DFT results

According to mTASK, Sc₃Pt₂Ga₃ (101̄0) (space group P6̄2m) (6.1 Å film) has an E_vac − E_F of 2.7 eV.
According to r2SCAN, TaPd₅Al₄ (110) (space group P4/mmm) (4.2 Å film) (remark: doubtful) has an E_vac − E_F of 4.6 eV.
According to rVV10, an isolated sheet of Hf₂VS₆ (space group R3̄) (2 layers) has an E_vac − E_F of 6.1 eV.
According to PBEsol, Co₂Ni₇ (112̄0) (space group P3̄1m) (8.5 Å film) has an E_vac − E_F of 4.9 eV.
At the r2SCAN level, Sc₄ZrRu₅ (110) (space group P4/mmm) (6.8 Å film) shows an E_vac − E_F of 4.3 eV.
At the PBEsol level, a thin (110)-oriented layer of WIr₂Al (about 10 Å thick, with Ni for the outermost Al) shows an E_vac − E_F of 5.1 eV.
At the HSE06 level, ZrNiSi₂ (100) (space group Cmcm) (9.2 Å film) shows an E_vac − E_F of 4.3 eV.
At the r2SCAN+rVV10 level, an isolated sheet of HfZrS₂Te₂ (space group P2/m) (3 layers) (remark: doubtful) shows an E_vac − E_F of 5.1 eV.